compound, system, method, remark, QTAIM charge of the Ag atom with the defect in the +4 charge state [e]
Y3Al5O12 garnet, Ag_i center, r2SCAN, this charge state isn't settled, 1.12